Calculated properties

ScS (space group P63/mmc) by r²SCAN+rVV10 → net magnetization 0.00 μB per atom
CaTiO3 (calcium titanate) (space group R-3, rhombohedral) by r2SCAN → crystal density 3.73 g/cc, atomisation energy per atom 6.46 eV atom⁻¹ [experiment: CaTiO3 (Pnma): density 4 g/cm³]
BaLaThCuAu2Bi4 (space group Cc, monoclinic), temperature: 300, bands: hse06, carriers: holes, doping: 19 by r²SCAN's bands fitted to HSE06's (with spin-orbit coupling) → Eg used (HSE06+SOC) 0.17 eV
Ba3SiO2N2 (space group Pnma), temperature: 300 by Boltzmann equation in PET-MAD, on a structure that the potential relaxed and DFT didn't → fractional contribution of the wave-like channel to κph at T = 300 K from the BTE using a machine-learning potential (MLP) 39.41 %, four-phonon scattering rate normalized to the total rate for heat-carrying phonons at 300 K (BTE with MLP force constants) 17.4 %, MFP below which phonons contribute 50% of κ_lat at 300 K (ML potential, BTE) 2.1 nm, 300 K lattice thermal conductivity (LTC) along a from the Peierls–Boltzmann equation using a machine-learned potential 0.81 W/mK, BTE-calculated LTC along the b axis at 300 K using a machine-learning force field (MLFF) 1.06 W/mK, lattice thermal conductivity κL in the c direction at 300 K from the phonon BTE with a machine learning interatomic potential 0.75 W/mK